Simulation summary

The (001) surface of C5H4N2O5Pb (P21/c) (ending in H (out of CHON) over CON (out of CHON), C3O, CO2N, H, PbH2O, PbH2O, H, CO2N, C3O, CHON, CHON and C3O, from the bulk band edges) was studied in hybrid DFT (HSE06), where its VBM depth below vacuum equals 6.85 eV.
A (100) slab of Sr$_2$NiMoO$_6$ (strontium nickel molybdate) (I4/m, #87) (outermost layer O, subsurface O, from the bulk band edges) was studied in hybrid DFT (HSE06), where its VBM depth below vacuum equals 6.96 eV.
SrMnF$_4$(112) (I4$_1$/a, #88) (outermost layer F, subsurface 2 F, from the bulk band edges) was studied in r²SCAN+U, where its VBM depth below vacuum equals 6.35 eV.
Zr(AsO$_4$)F(010) (C2/m, #12) (outermost layer O, subsurface ZrAsO$_2$F, from the bulk band edges) was studied in DFT (r2SCAN), where its VBM depth below vacuum equals 9.15 eV.
Within hybrid DFT (HSE06), the (10-10) surface of La3AgSnS7 (P63) (ending in S over S and La, from the bulk band edges) is found to have a VBM depth below vacuum of 6.33 eV.
Within r²SCAN+rVV10, the (011) surface of CdSnAsP (I212121) (ending in half a plane of As over Cd, from the bulk band edges) is found to have a VBM depth below vacuum of 4.69 eV.
Within r²SCAN+U, the (111) surface of Y2FeCrO6 (P21/c) (ending in O over 3 O, from the bulk band edges) is found to have a VBM depth below vacuum of 5.84 eV.
Within hybrid DFT (HSE06), Cu$_2$Fe$_2$Ge$_4$O$_{13}$(010) (P2$_1$/m, #11) (outermost layer a half-occupied layer of Cu, subsurface Fe, 4 O, Ge$_4$O$_5$, 4 O, Fe, 2 Cu and Fe, from the bulk band edges) is found to have a VBM depth below vacuum of 8.64 eV.
Within DFT (r2SCAN), the (01-1) surface of K2Cu3(SeO3)4 (P-1) (ending in O over Se, from the bulk band edges) is found to have a VBM depth below vacuum of 5.68 eV.
2H-tantalum diselenide(0001) (outermost layer Se, subsurface Ta, from the bulk band edges) was studied in r²SCAN+rVV10, where its VBM depth below vacuum equals 5.69 eV.
Within r²SCAN+rVV10, ordered GaSb$_{0.25}$As$_{0.75}$(110) (P$\bar{4}$3m, #215) (outermost layer Ga$_2$As$_2$, subsurface Ga$_2$SbAs, from the bulk band edges) is found to have a VBM depth below vacuum of 4.93 eV.
Within hybrid DFT (HSE06), K2NiF4-type dicalcium silicate(001) (I4/mmm, #139) (outermost layer O, subsurface Ca, from the bulk band edges) is found to have a VBM depth below vacuum of 4.75 eV.
CoPtF$_6$(0001) (R$\bar{3}$, #148) (outermost layer a half-occupied layer of Co, subsurface 3 F, from the bulk band edges) was studied in r²SCAN+U, where its VBM depth below vacuum equals 9.38 eV.
Within hybrid DFT (HSE06), the (010) surface of C8H24F6N7NiP (P-1) (ending in 2 H over H and C3H, from the bulk band edges) is found to have a VBM depth below vacuum of 5.34 eV.
Sr$_3$Ti$_2$VO$_9$(110) (C2/m, #12) (outermost layer a half-occupied layer of O, subsurface SrTiO, from the bulk band edges) was studied in hybrid DFT (HSE06), where its VBM depth below vacuum equals 6.55 eV.
Within DFT (r2SCAN), Dy$_3$InS$_6$(010) (Pnnm, #58) (outermost layer Dy, subsurface S and S, from the bulk band edges) (remark: 4f levels left out) is found to have a VBM depth below vacuum of 5.13 eV.